Calculated properties

Mg1 O4 Zn3 [P3m1], (11-20) surface plane, 8.2 Å film by PBE+D3 -> VBM depth below vacuum 5.95 eV
pseudobrookite-type MgTi2O5, (001) surface plane, 15.2 Å film by PBE -> CBM depth below vacuum 3.92 eV
Fe1 Mn1 Rh2 [Fm-3m] by PBEsol (remark: doubtful) -> volume per atom 13.3 Å^3/atom
In2GaP3 [P3m1], Ge substituting for P (next to 4 In), 8.33% Ge by PBEsol -> computed HOMO-LUMO energy gap ΔEHL 0.000 eV
Eu1 Ge4 Sr1 [I-4m2] by r2SCAN -> electronic DOS in a window of about ±0.4 eV centered on the Fermi energy 1.044 states/eV per atom, spin polarization ratio near the Fermi energy 72.61 %, largest atomic spin magnetic moment 6.478 μ_B
As2 Mo1 [C2/m], (100) surface plane, 15.8 Å film by r2SCAN -> electron work function 4.57 eV
Re2C [P63/mmc] by PBEsol (remark: doubtful: it includes the strain energy of another functional's geometry) -> E_form -0.13 eV/atom
Ge3 N8 Si2 Sn1 [Pm], neutral N vacancy (site 5 of 8), 28-atom cell, from the pure elements by LDA -> defect formation enthalpy ΔHf 5.57 eV